Computed values

Q: What does r2SCAN give for a neutral Ga vacancy (site 1 of 2) in ordered In₀.₂₅Ga₀.₅Al₀.₂₅As (I4̄) (relative to the pure elements, supercell of 32 atoms)?
A: The formation energy is 3.8 eV.